Computed values

Formula, Case, Theory, Remark, Result
decomposition of surface-bound SiF(CH3)2 to surface-bound Si(CH3)2 and fluorine adatom on W(110), -, r²SCAN+rVV10//rev-vdW-DF2, not checked against measurements, ΔEr (each adsorbed species calculated separately) 0.06 eV
bare (110) face of molybdenum, "reaction Mo(PhEt)2 → C16H19Mo* + H* (by C-H scission; Mo(PhEt)2 = bis(ethylbenzene)molybdenum), supercell area of 1.12 nm²", optB88-vdW//r²SCAN+rVV10, not checked against measurements; a structure isn't fully relaxed, "ΔE_rxn (separated reactants → adsorbed products, surface annealed) -4.21 eV"
reaction Al(hfac)(CH3)2* → Al(CH3)2* + hfac* on Ru(0001), hfac: hexafluoroacetylacetonate, r²SCAN+rVV10//rev-vdW-DF2, this method puts whole depositions too far uphill, ΔEr (each adsorbed species calculated separately) 0.86 eV
"loss of one H atom from adsorbed CH3CH2CH3 to the surface, forming CH3CHCH3* and H*, on Si-terminated WSi2(112) in the tetragonal phase", -, RPBE//rev-vdW-DF2, not checked against measurements, ΔEr (each adsorbed species calculated separately) -0.67 eV
*CH2OH → *CH2 + *OH on the Si-terminated (111) facet of CoSi2, -, RPBE//rev-vdW-DF2, not checked against measurements, ΔEr (each adsorbed species calculated separately) -0.93 eV
"HCl* + * → Cl* + H* on Ni/Si-terminated NiSi(111), with * a surface site", -, r²SCAN+rVV10//rev-vdW-DF2, not checked against measurements, ΔEr (each adsorbed species calculated separately) -2.16 eV
bare Si(100) slab with p(2×2) dimer buckling, "etch step F2(g) → 2 F (each on 1 Si) (F2 breaking its F-F bond), in-plane cell area of 1.18 nm²", rev-vdW-DF2//r²SCAN+rVV10, not checked against measurements, relative energy of the product (separated reactants = 0) -8.90 eV
HfO2 glass, "reaction Hf-O + HBr → Hf-Br + H-O of one molecule with one Hf-O bond, attack at the Hf of one HfO6 unit, on a typical 2.21 Å bond whose leaving O is shared by 4 Hf at 92°, 97° and 121° to it", r²SCAN+rVV10, this method missed its lab check on reaction energies; a learned potential made the glass; other bonds change too; the search is unsure in glasses with a metal; the molecule falls apart with no barrier; includes a lasting rearrangement of the glass, ΔEr with respect to the isolated gas molecule and the empty glass host (exothermic if < 0) 1.47 eV
CH3C(CH2)NC(CH3)NC(CH3)CH3(ads) → CH3C(CH2)NC(CH3)NC(CH2)CH3(ads) + H(ads) on Ni-terminated δ-Ni2Si(100) (axes b < a < c), -, optB88-vdW//rev-vdW-DF2, not checked against measurements, ΔEr (each adsorbed species calculated separately) -0.19 eV
amorphous Al2O3 with 7.2 OH per nm², "reaction [C3H4F3S]* + MoCl5 → Cl* + [C3H4F3S]MoCl4 at a full inhibitor layer of CF3C2H4SH (bound by CF3C2H4SH + OH* → C3H4SF3* + H2O; 2.7 per nm²), less one molecule per cell,, 1.11 nm² cell", rev-vdW-DF2//r²SCAN+rVV10, not checked against measurements; one patch of a glass that a learned potential made; the slab has a lower form, "reaction energy including product desorption, relative to the separated reactants -0.62 eV"
the reaction CH3NH* → CH3N* + H* on Al-terminated RuAl(100), -, optB88-vdW//rev-vdW-DF2, not checked against measurements, ΔEr (each adsorbed species calculated separately) 0.54 eV
bare TiN(100) slab, "reaction MoF6 → MoF6* (between the inhibitors) at a full inhibitor layer of bis(dimethylamino)dimethylsilane (bound by SiMe2(NMe2)2 → SiC4H12N* + C2H6N*; 1.1 per nm²), less one molecule per cell,, supercell area of 1.78 nm²", r²SCAN+rVV10, not checked against measurements, ΔE_rxn (separated reactants → adsorbed products) -5.36 eV